near-interface V_O in a HfO2/SiO2/Si(001) heterostructure, 1.1 Å into the amorphous HfO2 from interface 2, the first interface of SiO2 with HfO2, total charge 0, reaction: the O vacancy + H2 → 2 H on its cations
functional: r2SCAN
remark: one path at one site in one model; the H2 is bound to the site; a doubtful saddle; no saddle lies above both ends; not checked against measurements
reverse energy barrier: 2.48 eV